Calculated properties

We ran Hartree-Fock on In3GaBP2As3 (C2, #5) (remark: doubtful: it includes the strain energy of another functional's geometry) and found that its excess enthalpy over a mechanical mixture of Imm2 In3Ga2P2As3 and Imm2 In3B2P2As3 is -6.693 meV per atom. We ran HSE06 hybrid DFT on In6Ga3BP4As6 (C2, #5) (remark: doubtful: it includes the strain energy of another functional's geometry) and found that its excess enthalpy over a mechanical mixture of Imm2 In3Ga2P2As3 and Imm2 In3B2P2As3 is -0.974 meV per atom.